Calculated properties

Crystal  System  Functional  Remark  Smallest-magnitude principal value of the ¹⁷O hyperfine tensor [MHz]  ¹⁷O A-tensor eigenvalue of intermediate magnitude [MHz]  Largest-magnitude principal value of the ¹⁷O hyperfine tensor [MHz]  Core-polarisation term of the isotropic ¹⁷O HFCC [MHz]
baddeleyite-type HfO2  F_O–Sr_Hf, charge 0, spin 1/2, on the O site with 3 Hf at a mean 2.08 Å, about C1 symmetry, nucleus: O with 2 Hf at 2.03 to 2.10 Å, 1 O at 2.09 Å and 1 Sr at 2.37 Å, with the most spin  DFT-HSE06  this charge is never the stable one  35.8  37.5  -237  78.3